First-principles data

PBEsol gives Si: silicon with 3 C and 2 N added, structure 5ef943 an energy relative to the initial configuration of -3.33 eV.